DFT results

HISS predicts that the (F$_{O}$ + V$_{O}$) complex in alpha-quartz SiO$_2$ (space group P3$_2$21, trigonal) (net spin 1 μB at charge +2 and 0 μB at charge +1, in a metastable form at charge +1) (remark: one charge is never the lowest (negative U); the pair isn't bound at some charges; such values missed their lab check) has an E$_{em}$^vert (e⁻ capture, initial q = +2) of 3.77 eV, an E$_{opt}$ (vertical), electron photoionization to the conduction band from charge +1 of 7.51 eV, an E$_{em}$ for hole capture at q = +1 (vertical, if radiative) of 1.46 eV and a vertical hole photoionization energy of the defect in charge state +2 of 5.20 eV.
r2SCAN gives the recoil ejection of HfCl from the surface of aminated monoclinic HfO2(001), with 3.8 bridging NH2 and 3.8 bridging OH per nm², then modified (NH2 replaced by Cl: 3.8 per nm²) (kick along the outward normal to the group HfCl as a whole with ligands that it shared with its neighbours, which has 5 Hf-O and 1 Cl-Hf bonds to the surface and whose Hf lies 2.26 Å below the highest atom, 1.06 nm² cell at 0 K) an avg. Bader charge (bonded O neighbors, pre-kick) of -1.31 e.